First-principles data

monoclinic CrV3P4 in Pm; DFT (PBEsol); DOS within ~0.2 eV of E_F 0.561 states/eV per atom
SnGeBi4Se8, two-dimensional (2D) nanosheet, ε_biax = +4% in plane; DFT (LDA) (remark: doubtful); workfunction 6.0 eV
Hf2TaTiCr8 in P-4m2; AM05; calculated band gap E_g 0.0 eV
monoclinic Y4PAsSb2 in P2/m; DFT (r2SCAN); volume per atom 27 Å³ per atom
cubic Bi3AlO in Pm-3m; DFT (r2SCAN) (remark: without LO-TO splitting); highest phonon wavenumber at q = 0 (without LO–TO splitting) 132 cm^-1
BaCa2Zn2MgCd in R3m; hybrid DFT (HSE06); volume per atom 32 Å³ per atom
In2AlGaS4 in P1; DFT (PBEsol); formation energy from the elements -0.7 eV per atom
monoclinic In2GaAlO6 in Cm, (010) in-plane biaxial strain of +1%, no out-of-plane cell relaxation; DFT (r2SCAN); conduction-band effective mass 0.26 m_e
hexagonal BaCuBi in P63/mmc; DFT (PBEsol); elastic stiffness constant C44 27.39 GPa; VRH Poisson's ratio 0.245; isotropic aggregate V_P 3.236 km s⁻¹; transverse acoustic velocity v_T in polycrystalline form 1.882 km s⁻¹; elastic Debye temperature θ_D 200.8 K
Co3Ni7 in C2/m; PET-OMat-S (machine-learned potential); volume per atom 11 Å³ per atom
C40 CrSi2, uniaxial strain ε = -0.5% along [0001]; DFT (PBEsol); strain energy per atom 0.378 meV per atom; applied uniaxial stress (σ > 0 for tension) -2.010 GPa
monoclinic AgCu4NiSn2 in Pm; DFT (r2SCAN); unit-cell parameter a 5.486 Å; unit cell dimension b 4.338 Å; unit cell dimension c 5.531 Å; theoretical density 9.347 g cm⁻³; average nearest-neighbor distance ⟨d_NN⟩ 2.602 Å; β (conventional cell) 117.3 deg
Fe2Co2Ni3 in Cmmm; BEEF-vdW; DOS within ~0.2 eV of E_F 0.668 states/eV per atom; spin polarization P close to the Fermi level -55.23 %; largest local spin magnetic moment μ_spin 2.671 μ_B
cubic MgZrCo2 in Fm-3m; DFT (PBEsol); calculated band gap E_g 0.0 eV
rhombohedral Au6In in R-3; PET-OMat-S (machine-learned potential); lowest zone-center optical phonon frequency (negative if imaginary) 20.45 cm^-1
Cs2HfClBr5 in I4mm; LAK (remark: doubtful); directional harmonic mean hole mass ⟨1/m_h*⟩⁻¹ 1.374 m_e